compound	space group	case	method	remark	result
WAu$_{7}$	I4/mmm	-	GGA-PBEsol	-	ΔE$_{f}$ 0.25 eV per atom
SrMg$_{2}$Ir$_{4}$Si$_{4}$	I$\bar{4}$2m	-	MS0	-	calculated band gap 0.00 eV
ordered VS$_{0.5}$Se$_{1.5}$	Pmn2$_{1}$	+3% biaxial strain in the (001) plane	HSE	-	highest spin moment of any atom 1.590 μB
Y2CrPt3Si4	P-4m2	-	SevenNet-l3i5 (machine-learned potential)	-	C44 38.98 GPa; Poisson's ratio (Voigt–Reuss–Hill average) 0.383; v$_{L}$ (polycrystal) 4.643 km/s; transverse acoustic velocity v$_{T}$ in polycrystalline form 2.020 km/s; Debye temperature from elastic wave velocities 263.1 K
MnIrZn$_{4}$	Immm	-	MACE-MPA-0 (machine-learned potential)	not the ground state	G$_{Hill}$ 63.23 GPa; VRH Young's modulus 165.2 GPa; Poisson's ratio (Voigt–Reuss–Hill average) 0.306; v$_{L}$ (polycrystal) 4.745 km/s; transverse acoustic velocity v$_{T}$ in polycrystalline form 2.506 km/s; Debye temperature from elastic wave velocities 346.2 K
RuCo2IrRh2Al6	Pmm2	-	HSE	-	calculated band gap 0.00 eV
Hf$_{4}$NbVSe$_{6}$Te$_{6}$	P1	-	rVV10	doubtful	net magnetic moment μ 0.11 Bohr magnetons per atom
Fe$_{4}$NiGa$_{2}$	R$\bar{3}$m	+0.75% biaxial strain in the (0001) plane	GGA-PBEsol	-	unit-cell parameter a 4.036 Å; c-axis length 17.47 Å; ρ 8.521 g/cc; ⟨d$_{NN}$⟩ 2.429 Å; shortest Fe–neighbor distance in the first coordination shell 2.357 Å; maximum first-shell bond length around iron 2.904 Å
ScHfIrCo	F$\bar{4}$3m	-2% biaxial strain in the (110) plane	GGA-PBEsol	-	ρ 12.66 g/cc; ⟨d$_{NN}$⟩ 2.686 Å; shortest Co–neighbor distance in the first coordination shell 2.683 Å; maximum first-shell bond length around cobalt 2.767 Å; out-of-plane strain normal to (110) 1.935 %
Li2BaCrO4	I-42m	-	LC-ωPBE	-	net magnetic moment μ 0.25 Bohr magnetons per atom
Co$_{6}$PtGe$_{4}$	P3m1	+3% biaxial strain in the (0001) plane, other dimensions held	HSE	-	calculated band gap 0.00 eV
ordered SrCaMg$_{0.5}$Cd$_{0.5}$P$_{2}$	Cm	-	MACE-MPA-0+D3(BJ) (machine-learned potential)	-	V/N 23.7 A^3/atom